CaAg2GaS4 [I-42m] was studied in MACE-MPA-0 (machine-learned potential), where its ΔH<sub>f</sub> equals -0.75 eV per atom.
Within DFT-HSE06, Ca<sub>3</sub>AlN<sub>3</sub> [P4/mmm] (+2% uniaxial strain along [001]) is found to have a wavenumber of the lowest-lying optical phonon at the Brillouin zone centre (negative if imaginary) of 112.8 cm-1.